formula & system & theory & remark & length of the shortest adsorbate-to-surface Al-Ga bond [Å] & length of the shortest adsorbate-to-surface Cl-Ga bond [Å] & length of the shortest adsorbate-to-surface Al-N bond [Å] & largest adsorption-induced change in Al-Cl bond length [Å] \\
\hline
AlCl3 adsorbed on bare GaN(10-10) & coverage 1.01 per nm², intact & r²SCAN+rVV10 & at best metastable, as a reacted form is lower in r2SCAN+rVV10 & 2.53 & 2.37 & 2.02 & 0.335 \\